{"formula": "Yb₂Ru₃RhSi₄", "sg": "P4̄m2", "xc": "r2SCAN", "mean Bader charge (Yb) [e]": 1.55, "mean Bader charge (Ru) [e]": -1.08, "mean Bader charge (Rh) [e]": -1.13, "mean Bader charge (Si) [e]": 0.32}
{"formula": "La7IrI12", "sg": "R-3", "xc": "r²SCAN+rVV10", "band centre from the valence band top (filled shells, I 5p) [eV]": -4.25}
{"formula": "EuCd₂P₂", "sg": "P3̄m1", "xc": "r²SCAN+U", "mean spins with what they induce (Eu) [μB]": 6.99}
{"formula": "CrV₃O₈", "sg": "Cm", "xc": "r²SCAN+U", "elastic constant (C46) [GPa]": -4.8}
{"formula": "ScAlSi", "sg": "Pnma", "xc": "r2SCAN", "states at the Fermi level [per eV per atom]": 0.30}
{"formula": "GaOF", "sg": "P2₁/c", "xc": "r²SCAN shifted to the HSE06 gap", "onset of direct absorption at 1 per μm [eV]": 5.12, "calculated onset above band gap [eV]": 0.17, "onset of direct absorption at 10 per μm [eV]": 6.26, "direct absorption at 589 nm [per μm]": 0.00, "efficiency of an ideal solar cell 0.5 μm thick by direct absorption [%]": 0.0}
{"formula": "Ta₁₄WRu", "sg": "Cmmm", "xc": "r2SCAN", "electrons per atom (filled shells, Ta 5d)": 4.0, "band centre from the Fermi level (filled shells, Ta 5d) [eV]": -1.87, "electrons per atom (filled shells, W 5d)": 5.1, "band centre from the Fermi level (filled shells, W 5d) [eV]": -2.02, "electrons per atom (filled shells, Ru 4d)": 7.2, "band centre from the Fermi level (filled shells, Ru 4d) [eV]": -2.83}
{"formula": "HfIrPdAl", "sg": "F4̄3m", "xc": "r2SCAN", "shear modulus [GPa]": 33.9, "Young's modulus [GPa]": 96.3, "Poisson ratio": 0.42, "density [g/cm³]": 13.1, "hydrostatic bulk modulus [GPa]": 200, "universal anisotropy index": 4.0}